DFT results

Within PBE, Hg2 Pb1 S1 Se2 (space group No. 164) is found to have a density of 8.828 g/cm³, a mean distance to the nearest neighbour of 2.893 Å, a lattice constant a of 4.148 Å, a lattice constant c of 10.08 Å and a mean distance from the Hg site to its 6 nearest neighbours of 2.873 Å.
Within PBEsol, Fe2 Mn1 Ni5 Pd4 (space group No. 25) (under biaxial strain of +2.4% in the (100) plane) is found to have a magnetic moment of 1.2 μB/atom.
Within r2SCAN, Ag3 Mo1 (space group No. 225) (remark: not the ground state; doubtful: the cell isn't fully relaxed) is found to have a magnetic moment of 0.0 μB/atom.
Within r2SCAN, Hf4 N7 Ti3 (space group No. 12) (uniaxially strained by -1% along [010]) is found to have a lattice constant a of 13.68 Å, a lattice constant b of 3.086 Å, a lattice constant c of 7.678 Å, a density of 10.57 g/cm³, a mean distance to the nearest neighbour of 2.166 Å and a shortest distance from Ti to its first shell of neighbours of 2.157 Å.
Within HSE03, HfPtS2Se2 (space group P2/m) is found to have a theoretical smallest direct gap of 1.371 eV.
C1 Hf1 N1 Nb1 (space group No. 160) was studied in PBE, where its lattice constant a equals 3.194 Å, its lattice constant c equals 15.74 Å, its density equals 10.66 g/cm³, its mean distance to the nearest neighbour equals 2.246 Å, its shortest distance from N to its first shell of neighbours equals 2.282 Å and its longest distance from N to its first shell of neighbours equals 2.288 Å.
Within r2SCAN, Fe1 Ge1 Si1 (space group No. 46) (in the ferromagnetic phase) is found to have a magnetic moment of 0.4 μB/atom.
Within GW (G0W0@PBE), Br1 Cl1 K2 (space group No. 166) (uniaxially strained by +3% along [11-20]) is found to have a theoretical smallest direct gap of 7.164 eV.
Ge1 O8 Si3 (space group No. 12) (under biaxial strain of +1% in the (100) plane) was studied in SevenNet-0+D3(BJ) (machine-learned potential), where its volume equals 8 Å³/atom.
Ag2 Mg1 Si1 Te4 (space group No. 82) was studied in MS2, where its hole mass (harmonic mean over directions) equals 0.326 m_e.
B1 Ge1 Li1 O4 (space group No. 82) (+2.4% biaxial strain in (001), no Poisson relaxation) was studied in PBEsol (remark: doubtful), where its hole mass (harmonic mean over directions) equals 4.921 m_e.
Within PET-OMAD-S (machine-learned potential), 4H-carborundum (input structure: variant 2 in space group P63mc) is found to have a formation energy of -0.3 eV/atom. In experiments on it, the formation enthalpy is -66.6 kJ/mol (4H).